Q: What does r2SCAN+rVV10 give for the reaction Ru(acac)2(CO)2 → C12H13O6Ru* + H* (by C-H scission; Ru(acac)2(CO)2 = bis(acetylacetonato)dicarbonylruthenium) on bare Cu(111) (1.48 nm² cell)?
A: The C–H separation at the saddle point for the bond that breaks is 1.52 angstrom and the lower bound on ν_imag of the transition state is 1102 cm-1.

Q: What does transition-state theory on rev-vdW-DF2//r2SCAN+rVV10 give for dicobalt hexacarbonyl tert-butylacetylene adsorbed on a full inhibitor layer of butanethiol (bound by BuSH → C4H9S* + ½ H2; 5.7 per nm²) on pristine Ru(0001) (1.57 nm² supercell, gas pressure 10 Pa) (remark: not checked against measurements; with estimated vibrations)?
A: The log10 of the equilibrium fractional coverage by the intact molecule at 250 °C, ignoring reactions is -10.1.

Task: estimate the transition-state theory on optB88-vdW//r2SCAN+rVV10 result for the reaction Si2H6 → SiH3* + SiH3* on amorphous HfO₂ with 6.7 OH per 100 Å² of surface (1.19 nm² supercell, gas pressure 10 Pa) (remark: r2SCAN+rVV10 missed its lab check on sticking probabilities; one patch of a glass that a learned potential made; other bonds change too; with estimated vibrations).
Answer: log10 of the surface reaction rate constant relative to the adsorbed state, k in s⁻¹, T = 250 °C 2.3

Task: estimate the transition-state theory on optB88-vdW//r2SCAN+rVV10 result for the reaction O-H* + Ru(tmm)(CO)3 → O-Ru(CO)3(tmm·H)* (Ru(tmm)(CO)3 = tricarbonyl(trimethylenemethane)ruthenium) on low-cristobalite SiO₂(101) carrying 4.9 single (non-geminal) silanols per nm² (1.63 nm² supercell, gas pressure 10 Pa) (remark: r2SCAN+rVV10 missed its lab check on sticking probabilities; the saddle may be that of another motion).
Answer: activation energy for reaction out of the adsorbed state from the Arrhenius equation at 250 °C 1.01 eV, log10 of the surface reaction rate constant relative to the adsorbed state, k in s⁻¹, T = 250 °C 1.9, log10(k_rev/s⁻¹) at 250 °C 1.9 and log10 of the forward rate per site in s⁻¹ at 250 °C, ignoring the reverse reaction -5.0